Computed values

Within r2SCAN-D4//PBE0-D3(BJ), the gas-phase reaction Si(NiPr2)(OMe)3 → Si(OMe)3 + NiPr2 (remark: not checked against measurements) is found to have a DH_298 (bond dissociation enthalpy) of 382.9 kJ/mol.